First-principles data

crystal; space group; system; theory; remark; result
rhombohedral In₂Al₅P₄As₃; R3m, no. 160; -; PBEsol; -; directionally averaged hole effective mass (harmonic mean) 0.242 m_e
monoclinic hafnium(IV) oxide; P2₁/c, no. 14; (001) plane strained biaxially by -1.5%; LDA; doubtful; directionally averaged hole effective mass (harmonic mean) 2.748 m_e
Mg3ZnN2O; P4/mmm; -; PBEsol; doubtful; directionally averaged hole effective mass (harmonic mean) 1.167 m_e
hexagonal LaSH; P-6m2, no. 187; -; WC; -; directionally averaged hole effective mass (harmonic mean) 0.429 m_e
monoclinic C₈H₈BrNSe₂; P2₁, no. 4; under 2 GPa; SOGGA11; doubtful; directionally averaged hole effective mass (harmonic mean) 2.736 m_e
monoclinic Au₂HfS₂Se; C2/m, no. 12; -; r²SCAN; doubtful; directionally averaged hole effective mass (harmonic mean) 0.704 m_e
rhombohedral BiAsS₃; R3m, no. 160; -; r2SCAN+D4; doubtful; directionally averaged hole effective mass (harmonic mean) 0.589 m_e
tetragonal Ca₄Ti₃O₁₀; I4/mmm, no. 139; -; r²SCAN; -; directionally averaged hole effective mass (harmonic mean) 1.296 m_e
orthorhombic Mg₂Zn₅O₇; Imm2, no. 44; Imm2 ordering, 29% unlike pairs; PBEsol; -; directionally averaged hole effective mass (harmonic mean) 0.650 m_e
monoclinic MgPbZn₂Se₂S₂; Cm, no. 8; -; TASK; -; directionally averaged hole effective mass (harmonic mean) 0.785 m_e
NaCaInF6; P3; -; MVS; doubtful; directionally averaged hole effective mass (harmonic mean) 6.114 m_e
CdZn3S2Te2; R3m; -; r²SCAN; doubtful: the gap is so narrow that the bands may be inverted; directionally averaged hole effective mass (harmonic mean) 0.255 m_e
rhombohedral CaTl₂Se₂O₈; R-3m, no. 166; -; r2SCAN+rVV10; doubtful; directionally averaged hole effective mass (harmonic mean) 1.921 m_e
tetragonal Pb₃In₂O₅Se; P4/mmm, no. 123; -; EV93; -; directionally averaged hole effective mass (harmonic mean) 0.482 m_e
C6H6Se6; P21/c; on the lattice of C6H6S6; r2SCAN+SOC; -; directionally averaged hole effective mass (harmonic mean) 1.424 m_e
cubic SrMgYTaO₆; F-43m, no. 216; in the BaMgYTaO₆ lattice; MS2; -; directionally averaged hole effective mass (harmonic mean) 1.150 m_e
monoclinic CaSbO₃; C2/m, no. 12; -; LDA; -; directionally averaged hole effective mass (harmonic mean) 1.119 m_e
SrCaO2; R-3m; +2% biaxial strain in the (0001) plane, other dimensions held; PBEsol; -; "directionally averaged hole effective mass (harmonic mean) 0.888 m_e; E(ε) − E(0) 8.365 meV/atom; direction-averaged in-plane stress σip (positive for tension) 4.512 GPa"
rhombohedral GaS (gallium monosulfide); R-3m, no. 166; -; LDA; -; directionally averaged hole effective mass (harmonic mean) 0.357 m_e
cubic double perovskite strontium aluminum niobate; -; -; PBEsol; doubtful; directionally averaged hole effective mass (harmonic mean) 1.133 m_e
rhombohedral InBiSe₂; R3m, no. 160; -; rVV10; doubtful: the gap is so narrow that the bands may be inverted; directionally averaged hole effective mass (harmonic mean) 0.127 m_e
rhombohedral CuSiBiS; R3m, no. 160; -; r²SCAN; -; "directionally averaged hole effective mass (harmonic mean) 0.160 m_e; median of the energy distribution of optical transitions 3.294 eV"
beta-acetonitrile (C2H3N); Cmc21; at 6 GPa; GLLB-SC; -; directionally averaged hole effective mass (harmonic mean) 1.259 m_e
tetragonal K₂HgSiTe₄; I-42m, no. 121; -; PBEsol; doubtful; directionally averaged hole effective mass (harmonic mean) 0.663 m_e